Relaxed structures from a DFT study of the aqueous cleavage of the W-N bond of WO2(OH)-NHWO2OH (a cluster model of the oxidised surface of a nitride of W) by acid hydrolysis with H3O⁺; 3 further explicit waters, hydrolysis

They can include metastable forms and fragments. Learned potentials proposed many of the starting structures.

The reactants' complex (12 H, 1 N, 10 O and 2 W atoms, charge +1, singlet), relaxed in B3LYP-D4 in a continuum of water:
25
pbc="F F F"
O 1.598 -1.735 -0.997
W 0.899 -1.981 0.582
O 2.198 -2.507 1.572
O -0.265 -3.418 0.156
N 0.644 0.109 0.806
W -1.226 1.167 0.087
O -1.693 0.499 1.898
O -0.217 2.565 -0.136
O -1.213 0.16 -1.338
O 1.974 2.211 -1.842
O -0.468 -1.712 2.299
O 0.985 0.078 -2.753
O -2.981 1.881 -0.039
H -0.648 -3.984 0.848
H 0.789 0.391 1.782
H 0.047 0.149 -2.397
H 1.248 2.498 -1.243
H 2.082 2.924 -2.491
H 1.402 0.552 0.275
H -0.99 -2.474 2.603
H -1.076 -0.904 2.263
H 1.362 -0.667 -2.187
H 1.449 0.963 -2.437
H -2.618 0.623 2.164
H -3.283 2.612 0.527

The products' complex (12 H, 1 N, 10 O and 2 W atoms, charge +1, singlet), relaxed in B3LYP-D4 in a continuum of water:
25
pbc="F F F"
O 2.718 1.683 1.331
W 1.204 1.773 0.504
O 0.781 3.444 0.541
O -0.414 1.332 -1.013
N 2.206 2.037 -1.453
W -2.077 -1.976 -0.237
O -0.227 -2.245 -0.719
O -3.081 -2.982 1.033
O -2.812 -2.622 -1.659
O 1.557 -0.353 -0.123
O -0.038 1.006 1.773
O -0.958 -1.505 1.723
O -2.466 -0.276 -0.252
H -1.183 0.779 -0.715
H 2.578 1.152 -1.81
H 2.994 2.688 -1.368
H 2.259 -0.819 0.358
H 0.857 -1.026 -0.35
H 1.581 2.416 -2.173
H -0.86 1.498 1.938
H -0.283 -2.142 2.008
H -2.957 -2.749 1.969
H -0.535 -0.603 1.75
H -0.058 -2.621 -1.599
H -0.785 2.111 -1.458

The products' complex (12 H, 1 N, 10 O and 2 W atoms, charge +1, singlet), relaxed in B3LYP-D4 in a continuum of water:
25
pbc="F F F"
O -2.621 1.526 -1.657
W -1.189 0.564 -1.76
O 0.171 1.742 -1.051
O -0.801 0.526 -3.44
N -2.356 -1.307 -1.966
W 2.096 -0.354 1.936
O 0.223 -0.716 2.238
O 2.454 -0.41 0.23
O 2.753 -1.812 2.586
O 0.312 -1.068 -1.312
O 3.191 0.861 2.915
O -1.554 0.01 0.384
O 1.093 1.669 1.461
H 1.114 -0.815 -0.786
H -1.802 -2.082 -2.343
H -0.862 -0.269 1.045
H 1.009 1.791 -1.542
H 0.629 -1.565 -2.084
H -2.739 -1.616 -1.067
H -3.148 -1.167 -2.603
H 0.003 -1.58 2.625
H 3.117 1.801 2.677
H -2.194 0.566 0.855
H 0.669 1.713 0.561
H 0.435 1.993 2.098

The reactants' complex (12 H, 1 N, 10 O and 2 W atoms, charge +1, singlet), relaxed in B3LYP-D4 in a continuum of water:
25
pbc="F F F"
O -1.736 0.626 -0.321
W -1.088 -0.619 0.67
O -1.57 -2.127 -0.049
O -2.117 -0.7 2.253
N 0.893 -0.835 -0.19
W 1.79 0.841 -1.241
O 0.427 0.029 -2.672
O 1.856 1.681 0.279
O 3.343 0.166 -1.519
O -0.904 -2.131 -2.774
O 0.269 0.41 2.038
O -1.283 1.223 4.015
O 1.64 2.345 -2.398
H -2.029 -0.03 2.974
H 1.558 -1.063 0.56
H -0.09 -0.867 -2.698
H -1.237 -2.304 -1.866
H -0.367 -2.905 -3.008
H 0.871 -1.664 -0.794
H 0.903 1.041 1.617
H -0.16 0.844 2.828
H -1.061 1.022 4.939
H -1.661 2.117 4.019
H 0.007 0.637 -3.301
H 1.748 2.264 -3.361

The reactants' complex (12 H, 1 N, 10 O and 2 W atoms, charge +1, singlet), relaxed in B3LYP-D4 in a continuum of water:
25
pbc="F F F"
O -1.302 -1.825 -0.769
W 0.363 -1.936 -0.288
O 0.979 -3.299 -1.475
O 0.327 -2.71 1.255
N 0.404 0.062 0.604
W -0.601 1.887 -0.065
O -2.307 0.433 0.28
O 0.766 2.873 0.313
O -0.432 1.524 -1.756
O -1.015 1.89 2.211
O 2.616 -1.611 0.12
O 1.147 -0.627 -1.966
O -2.059 3.119 -0.126
H -1.919 1.688 2.508
H 0.113 -0.092 1.576
H 1.223 -1.092 -2.815
H 1.871 -3.674 -1.387
H -0.74 2.694 2.684
H 1.392 0.329 0.678
H 3.045 -2.301 0.654
H -3.173 0.772 0.002
H 3.192 -1.456 -0.648
H 0.629 0.2 -2.126
H -2.187 -0.457 -0.133
H -2.332 3.609 0.668
